{"compound": "La3In2Ga2", "space_group": "C2/m", "system": "(010) surface, 8.3 Å film", "method": "r2SCAN meta-GGA", "E_vac − EF [eV]": 3.1}
{"compound": "Al1 C1 In1 Sc2", "space_group": "P4/mmm", "method": "r²SCAN+rVV10", "formation energy [eV per atom]": -0.6}
{"compound": "Ca1 Co4 N4 Sr1", "space_group": "I422", "method": "WC", "atomic volume [A^3/atom]": 14}
{"compound": "Au1 P1 S2", "space_group": "Pm", "system": "2D form, thickness of 2 layers", "method": "HSEsol", "computed band-gap energy [eV]": 1.4}